DFT results

DFT (r2SCAN) run on Hf4GaP in I422 finished: size of the Ga NMR quadrupolar coupling C_Q = 58.8 MHz, maximum gallium nuclear quadrupole resonance (NQR) frequency = 29.4 MHz, EFG tensor eigenvalue V_zz for P = 3.47 ×10²¹ V/m², asymmetry parameter of the electric field gradient at P = 0.00
DFT (r2SCAN) run on CrFeAs in F-43m finished: volume-normalised absorption cross-section of a small spherical particle in water over 400–700 nm = 12 μm²/μm³, volume-normalised absorption cross-section of a small spherical particle in water over 700–1350 nm = 6.7 μm²/μm³
DFT (r2SCAN) run on RhPt2Ga2 in P-3m1, #164 finished: calculated E_g = 0.0 eV
DFT (r2SCAN) run on Zr4AuZn5 in C2/m finished: Zr 4d orbital occupancy per atom = 3.5, Zr 4d-band center vs. E_F (occupied states) = -1.65 eV, Au 5d orbital occupancy per atom = 9.6, Au 5d-band center vs. E_F (occupied states) = -4.92 eV, Zn 3d orbital occupancy per atom = 9.9, Zn 3d-band center vs. E_F (occupied states) = -7.36 eV
r2SCAN+rVV10 run on CsKSiTe2Se in C2/m finished: shortest Si–Se bond length = 2.21 Å, shortest Si–Te bond length = 2.46 Å, shortest K–Se bond length = 3.27 Å, shortest Cs–Se bond length = 3.59 Å
r2SCAN+U run on Ni3Se4O10Cl2 in C2/m, #12 finished: distance to the convex hull = 0.0 meV atom⁻¹, theoretical density = 4.32 g/cm^3
DFT (r2SCAN) run on CsMnTc2O8 in C2/m finished: mean Mn spin moment together with the spin it induces in its surroundings = 3.99 Bohr magnetons
DFT (r2SCAN) run on SrZnF4 in P21/c finished: heat of formation = -3.4 eV per atom
r2SCAN+U run on CoAmO3 in C2/m, #12 finished: V/N = 11 Å^3/atom
DFT (r2SCAN) run on ordered Ba0.5Sr0.5F2 in I4_1/amd, #141 finished: bulk modulus K = 67 GPa
r2SCAN shifted to the HSE06 gap run on MgTiF6 in R-3, #148 finished: direct-transition absorption onset at α = 1 × 10⁴ cm⁻¹ = 7.06 eV, calculated E_onset − E_g = 0.03 eV, direct-transition absorption onset at α = 10 × 10⁴ cm⁻¹ = 7.24 eV, direct contribution to the absorption coefficient at 589 nm = 0.00 per μm, limiting efficiency of a 0.5-micrometre-thick solar cell based on the direct absorption spectrum = 0.0 %
DFT (r2SCAN) run on Au5Sb in P-62m, #189 finished: interband imaginary permittivity ε″ at 0.5 eV = 47, interband imaginary permittivity ε″ at 0.75 eV = 37, interband imaginary permittivity ε″ at 1 eV = 67, interband imaginary permittivity ε″ at 1.25 eV = 43, interband imaginary permittivity ε″ at 1.5 eV = 37, interband imaginary permittivity ε″ at 2 eV = 21
DFT (r2SCAN) run on Ti3V3C in Fd-3m, #227 finished: C11 = 212 GPa, C12 = 131 GPa, C44 = 59.0 GPa
DFT (r2SCAN) run on TiRhAl in P-62m, #189 finished: N_3d(E_F) of Ti in states/(eV·Ti atom) = 0.58, N_4d(E_F) of Rh in states/(eV·Rh atom) = 0.16, N_3p(E_F) of Al in states/(eV·Al atom) = 0.15
DFT (r2SCAN) run on Ca3Ni4Sn2 in C2/m, #12 finished: C11 = 89.8 GPa, C12 = 39.4 GPa, C13 = 46.5 GPa, C22 = 150 GPa, C23 = 64.5 GPa, C33 = 122 GPa
r2SCAN+rVV10 run on KLu(C2O4)2·4H2O in I4_1/a, #88 finished: C16 = 3.7 GPa